- Rb2Cu3NiF12 (space group C2): r2SCAN+U formation energy -2.15 eV/atom
- BaMn2Se3 (space group Cmcm): r2SCAN+rVV10 formation energy -1.41 eV/atom
- CaFeO(AsO4) (space group P212121): r2SCAN+U formation energy -2.11 eV/atom
- C28H40NiO2P2 (space group P-1): r2SCAN+rVV10 formation energy -0.14 eV/atom
- Y2AgSi3 (space group Imm2): r2SCAN formation energy -0.66 eV/atom
- La6Zr8F47 (space group C2): r2SCAN formation energy -4.09 eV/atom
- Cs2TlRhF6 (space group Fm-3m): r2SCAN formation energy -2.42 eV/atom
- Sr8Sn2Si (space group C2/m): r2SCAN formation energy -0.44 eV/atom
- CrMnCoSi (space group F-43m): r2SCAN formation energy -0.34 eV/atom
- ZrAlSi (space group Cmcm): r2SCAN formation energy -0.61 eV/atom
- Cs2Rb2Sb2O5 (space group Cm): r2SCAN+rVV10 formation energy -1.69 eV/atom
- V2NiPt3 (space group Pmm2): r2SCAN formation energy -0.53 eV/atom
- Sn3SbSe2 (space group Pnma): r2SCAN+rVV10 formation energy -0.27 eV/atom
- Sr2Ag2Sn (space group P4/mbm): r2SCAN formation energy -0.39 eV/atom
- Cs2NaAmF6 (space group Fm-3m): r2SCAN formation energy -3.37 eV/atom
- Nb6RhZn (space group I4/mmm): r2SCAN formation energy -0.12 eV/atom
- YFeB14 (space group Imma): r2SCAN formation energy -0.18 eV/atom
- Ti4WGa3 (space group I4/mmm): r2SCAN formation energy -0.41 eV/atom
- Sc3AgGa (space group Cmcm): r2SCAN formation energy -0.39 eV/atom
- BaLa2O2 (space group I4/mmm): r2SCAN+rVV10 formation energy -2.44 eV/atom
- Y2AuZn3 (space group Fmmm): r2SCAN formation energy -0.59 eV/atom
- Zr3Co8Cu (space group R3m): r2SCAN formation energy -0.17 eV/atom
- Tl4Mg3MnF12 (space group Im-3m): r2SCAN+U formation energy -2.96 eV/atom
- NaGaH3 (space group P21/c): r2SCAN formation energy -0.18 eV/atom
- Li8PuS6 (space group R-3): r2SCAN formation energy -1.57 eV/atom
- NaEuPd4 (space group F-43m): r2SCAN formation energy -0.52 eV/atom
- C15H11Br2N3Zn (space group C2/c): r2SCAN+rVV10 formation energy -0.10 eV/atom
- Ag2Sn3Se6 (space group C2/m): r2SCAN formation energy -0.36 eV/atom
- Ag2HgNpO6 (space group P-1): r2SCAN formation energy -1.28 eV/atom
- Nd3S2Br5 (space group Pnma): r2SCAN+rVV10 formation energy -2.27 eV/atom
- MoPt2Ge2Si (space group Pmc21): r2SCAN formation energy -0.46 eV/atom
- UCu4Ag (space group F-43m): r2SCAN formation energy -0.01 eV/atom